Simulation summary

Compound  Space group  Case  Functional  Remark  Work function φ [eV]  experiment
ZnTiMg(100)  P4/nmm  7.9 Å slab  MS-B86bl  -  3.37  -
TiWTa2C4  -  (100) film, ~9 Å thick, outermost Ti replaced by V  MS-B86bl  -  3.54  -
Ga2Mg  -  (0001) film, slab thickness of about 10 Å  rVV10  -  4.49  -
ordered Ba0.5Sr0.5(110)  Fd-3m  10.1 Å slab  r2SCAN  -  2.45  -
SnZn2Sc2  -  (100) film, slab thickness of about 10 Å, indexed in the ordered cell, Sc atoms nearest the surface replaced with Lu  v2-sregTM  -  3.53  -
PtAu3  I4/mmm  (100) surface, 6.2 Å film  r2SCAN  -  5.34  -
Mo4W2Ta2Ti(100)  C2/m  6.4 Å slab  HISS  -  4.36  -
Ba2In3Bi2  C2/m  (100) surface, 5.8 Å film  r2SCAN  doubtful: the k-mesh, or the interpolation on it, may be too coarse  3.15  -
Pt5TiMg4(110)  P4/mmm  8.3 Å slab  r2SCAN  -  4.20  -
hafnium disilicide(11-20)  P6_222  10.6 Å slab  r2SCAN+D3(BJ)-ATM  -  3.44  HfSi2 (Cmcm): work function 4.51 eV (298 K)
B19 PtV(001)  Pmma  4.7 Å slab  HSE06  -  4.98  -
TiSi2-type titanium digermanide(110)  -  8.6 Å slab  HSE06  -  3.90  -
Pt3Mo(110)  Pmmm  4.5 Å slab  MS-B86bl  -  5.28  -
Cu2Au13(110)  P-1  7.9 Å slab  r2SCAN+SOC  -  5.00  -
MoIr3  P63/mmc  (10-10) surface, 9.5 Å film  HSE06  -  4.97  -
Cu3Pt4(100)  I4/mmm  5.4 Å slab  HSE06  -  5.29  -